At the DFT-PBE level, the (10-10) face of TiPdGe (P-62m) (slab thickness = 18.9 Å) (remark: doubtful: it includes the strain energy of another functional's geometry) shows a surface energy σ of 1.50 J m⁻².
At the PET-OMat-S (machine-learned potential) level, the (10-11) face of hexagonal GeSb2Te4 (slab thickness = 11.2 Å) shows a surface energy σ of 0.18 J m⁻².